DFT (PBE) run on InGa₂AlO₆ (indium gallium aluminum oxide) [R3] finished: ΔH_mix relative to In₃AlO₆ (R3) and Ga₃AlO₆ (R3) = 15.36 meV atom⁻¹
HSE06 hybrid DFT run on In₂GaAlO₆ (indium gallium aluminum oxide) [R3] (remark: doubtful: it includes the strain energy of another functional's geometry) finished: ΔH_mix relative to In₃AlO₆ (R3) and Ga₃AlO₆ (R3) = 5.666 meV atom⁻¹